{"compound": "ZnMoN2", "space_group": "P-3m1", "method": "HISS", "remark": "doubtful: it includes the strain energy of another functional's geometry", "energy relative to the P63/mmc ordering [meV per atom]": 404.2}